Computed values

formula & theory & remark & minimum energy thermochemically required for the reaction at 0 K [eV] \\
\hline
gas-phase dissociative ionization e⁻ + MoO2Cl(OEt) → MoOCl(OEt) + O⁺ + 2 e⁻ & CCSD(T)//ωB97X-D3(BJ) & not checked against measurements; a large triples correction & 19.93 \\
gas-phase DEA channel IrF2(NH2) + e⁻ → IrF2⁻ + NH2 & CCSD(T)//ωB97X-D3(BJ) & not checked against measurements & -0.08 \\